compound, system, functional, remark, Bader effective charge of the Na being attacked [e], q_Bader(leaving O) [e]
Na₂Si₂O₅ glass, "reaction Na-O + H2O → Na-OH + H-O of one molecule with one Na-O bond, at one 2.2 Å bond picked for a low transition state and for a low product, with the attacked Na bonded to 3 O, and the leaving O to 1 Si and 2 Na at angles of 87° and 145° to the bond, before the molecule comes", r2SCAN+rVV10, a learned potential made the glass, 0.89, -1.62